{"compound": "non-crystalline InGaZnO4", "system": "O atom (bonded to 3 In; 3.83 Å from the defect) at an O vacancy (charge +2; the missing O was bonded to 1 In, 1 Ga and 2 Zn; nearest metals Zn at 1.9 Å, Ga at 2.4 Å, Zn at 2.5 Å, In at 2.6 Å and Ga at 3.4 Å)", "method": "LAK on r2SCAN geometries", "remark": "such values missed their lab check; a learned potential made the glass; includes a lasting rearrangement of the glass", "quadrupole coupling C_Q of ¹⁷O [MHz]": 4.55}
{"compound": "amorphous oxide with a metal composition of In:Ga:Zn = 3:1:1", "system": "O atom (bonded to 2 In and 1 Ga; 3.91 Å from the defect) at an O vacancy holding one H (charge -1; as H on metal; the missing O was bonded to 2 In and 1 Zn; nearest metals Ga at 1.1 Å, Zn at 1.8 Å, Zn at 2.0 Å, In at 3.3 Å and Zn at 3.4 Å)", "method": "LAK on r2SCAN geometries", "remark": "such values missed their lab check; a learned potential made the glass; it may ionize in a larger cell; metals trap two of the electrons, and in HSE06 such forms are almost never as stable as charge +1", "quadrupole coupling C_Q of ¹⁷O [MHz]": 5.16}
{"compound": "amorphous In-Ga-Zn oxide (In:Ga:Zn = 1:3:2)", "system": "O atom (bonded to 1 Ga and 2 Zn at 1.85 to 1.94 Å), defect-free, quenched sample 3", "method": "r2SCAN meta-GGA", "remark": "such values missed their lab check; a learned potential made the glass", "quadrupole coupling C_Q of ¹⁷O [MHz]": 5.03, "field-gradient asymmetry η": 0.38}
{"compound": "amorphous oxide with a metal composition of In:Ga:Zn = 1:1:4", "system": "O atom (bonded to 1 Ga and 2 Zn; to 1 In, 1 Ga and 2 Zn without the defect; 2.44 Å from the defect) at an O vacancy (charge +2; the missing O was bonded to 4 Zn; nearest metals Zn at 2.0 Å, Zn at 2.1 Å, Zn at 2.2 Å, Zn at 2.8 Å and Zn at 3.3 Å)", "method": "LAK on r2SCAN geometries", "remark": "such values missed their lab check; a learned potential made the glass", "quadrupole coupling C_Q of ¹⁷O [MHz]": 3.74}